thermal atomic layer deposition of Ru on Ru(101̄5) using CpRu(CO)2Et and NH₃, doses: 10 Pa for 2 s then 100 Pa for 10 s, with 5 s purges
functional: a mean-field microkinetic model on RPBE//rev-vdW-DF2 (worse than guessing on published processes)
remark: this model missed its lab check; every site acts as a step edge in the model; the precursor already loosens a ligand as it lands; the model has no sink for the precursor's carbon, so any that stays limits growth; no growth of Ru, with solid C favoured; that may be false, as this functional puts deposition too far uphill
net growth per cycle of ruthenium at a deposition temperature of 100 °C: 0.00 atoms/nm²
net growth per cycle of ruthenium at a deposition temperature of 200 °C: 0.00 atoms/nm²
net growth per cycle of ruthenium at a deposition temperature of 300 °C: 0.00 atoms/nm²